First-principles data

- orthorhombic C5H3O5N3 in Pna2_1, #33: r2SCAN+rVV10 formation energy -0.23 eV per atom